formula & case & functional & remark & ²⁹Si Fermi contact term [MHz] & b(²⁹Si) (A∥ = a + 2b) [MHz] \\
\hline
4H-silicon carbide & complex of a Sc atom occupying a Si lattice site and a Cl atom occupying a C lattice site, 4H polytype, charge -1, spin 1/2, on the hexagonal site of C and the quasi-cubic site of Si, about C1 symmetry, nucleus: Si with 4 C at 1.88 to 1.89 Å and 1 Si at 2.63 Å, 2.63 Å from the atom with the most spin & r2SCAN on HSE06 geometries & rough, as it's sensitive to the k-mesh; the isotropic part lacks core polarization & -39.0 & -1.41 \\
Si (silicon) & complex of Cu at an interstitial site and Ge on a lattice site, charge 0, spin 1/2, about C2v symmetry, nucleus: Si with 4 Si at 2.36 to 2.39 Å and 1 Cu at 2.71 Å, 2.71 Å from the atom with the most spin & r2SCAN on HSE06 geometries & probably depends on the cell's size; the isotropic part lacks core polarization & -24.0 & -0.35 \\